Simulation summary

crystal & symmetry & system & method & remark & E_vac − E_VBM [eV] \\
\hline
gadolinium oxyorthosilicate & No. 15 & (20-1) slab, outermost layer O, subsurface O, from the bulk band edges & HSE & - & 7.3 \\
rubidium tetraperoxotantalate & No. 121 & (101) slab, outermost layer half a layer of Rb, subsurface O, from the bulk band edges & HSE & - & 5.0 \\
FeBaN2 & No. 64 & (010) slab, outermost layer Ba, subsurface 2 N, from the bulk band edges & HSE & The ionisation energy lies outside the usual range, so it may be wrong & 1.7 \\
stannite Cu2MnSnSe4 & I-42m & (001) surface, ending in half a plane of Cu over 2 Se, pattern: 1 of 2 that end so, from the bulk band edges & HSE & - & 5.4 \\
C10H4O4Pb & No. 2 & (101) slab, outermost layer PbO, subsurface PbH8C19O5, from the bulk band edges & HSE & - & 6.7 \\
Sr3NF3 & No. 221 & (100) slab, outermost layer Sr2NF, subsurface SrF2, from the bulk band edges & r²SCAN & - & 2.2 \\
sodium calcium pyrophosphate & No. 2 & (001) slab, outermost layer NaO, subsurface O, from the bulk band edges & r²SCAN & - & 6.8 \\
C2H5CdN3O5S & P-1 & (1-12) surface, ending in O over HO, from the bulk band edges & HSE & - & 8.0 \\
orthorhombic lanthanum dititanate & No. 36 & (110) slab, outermost layer O, subsurface Ti and O, from the bulk band edges & HSE & - & 6.8 \\
BeB2C2 & Pmmn & (231) surface, ending in BeB4 over BeC4 and BeB4, from the bulk band edges & r²SCAN & - & 4.9 \\
AuK5P2 & No. 194 & (10-10) slab, outermost layer half a layer of K, subsurface K3AuP2, from the bulk band edges & r2SCAN+rVV10 & - & 1.8 \\
Ruddlesden-Popper ZrBa2O4 & - & (001) slab, outermost layer O, subsurface Ba, from the bulk band edges & r²SCAN & - & 4.0 \\
Sn2CdBeP4 & No. 82 & (121) slab, outermost layer half a layer of P, subsurface Sn, from the bulk band edges & HSE & - & 5.5 \\
La3SbN2 & No. 59 & (011) slab, outermost layer Sb, subsurface 2 La, from the bulk band edges & r²SCAN & - & 2.5 \\
NiNa3H5 & No. 63 & (110) slab, outermost layer H, subsurface Na, from the bulk band edges & HSE & - & 4.3 \\
Cr2NiS4 & No. 12 & (20-1) slab, outermost layer S, subsurface Cr, from the bulk band edges & r²SCAN & - & 5.7 \\
silver lanthanum tungstate & No. 12 & (11-1) slab, outermost layer O, subsurface O, from the bulk band edges & r²SCAN & - & 7.6 \\
HfZnN2 & No. 156 & (11-20) slab, outermost layer HfZnN2, subsurface HfZnN2, from the bulk band edges & HSE & - & 4.6 \\
marcasite-type OsAs2 & - & (110) slab, outermost layer As, subsurface As and 2 Os, from the bulk band edges & HSE & - & 6.0 \\
double perovskite strontium aluminum tantalate & - & (311) slab, outermost layer half a layer of Ta, subsurface SrO3, from the bulk band edges & r²SCAN & - & 5.9 \\
magnesium metavanadate & No. 15 & (110) slab, outermost layer O (out of VO), subsurface V (out of VO) and O, from the bulk band edges & r²SCAN & - & 9.2 \\
antiferroelectric lead zirconium oxide & - & (001) slab, outermost layer Pb2O2, subsurface O, from the bulk band edges & r²SCAN & - & 5.2 \\
Y7ScO12 & C2/c & (110) surface, ending in YO3 over Y2O3, from the bulk band edges & r²SCAN & - & 5.0 \\
Al4GaCuSe8 & No. 111 & (101) slab, outermost layer 2 Se, subsurface 2 Al, from the bulk band edges & r²SCAN & - & 5.5 \\